Q: What does rVV10 give for the orthorhombic NbTi2N3(010) surface [Immm, no. 71] (8.6 Å film)?
A: The density of states within about 0.2 eV of the Fermi level is 0.576 states/eV per atom.

Task: estimate the r2SCAN result for a two-dimensional (2D) nanosheet of Bi3SbSe3Te3 (remark: doubtful: it includes the strain energy of another functional's geometry).
Answer: energy of formation -0.27 eV/atom

Q: What does HSEsol give for the (010) surface of BiSb3Se3Te3 [Cm] (8.3 Å film)?
A: The theoretical band gap is 1.42 eV.

Task: estimate the PET-OMat-S+D3(BJ) (machine-learned potential) result for a two-dimensional (2D) nanosheet of monoclinic Bi2Sb2STeSe4 [Pm, no. 6] (1 layer).
Answer: cleavage energy 0.36 J/m2